Simulation summary

- silicon [Fd3̄m], (111) cleavage through a layer of substitutional Al on Si sites, Γ_Al = 1.95 nm⁻² (1 per 4 primitive 2D cells), cell charge q = 0, cleaved between atomic planes spaced by 2.36 Å: r2SCAN (remark: not checked against measurements; may depend on the slab's thickness; less certain, as the guest may lift the face's reconstruction) segregation energy per Al atom from the bulk to the relaxed fracture surface (negative for an embrittler) -0.89 eV, relaxed (W_sep − W_sep,pure)/W_sep,pure -9.2 %, relaxed cleavage energy (sum over both faces) 2.75 J/m^2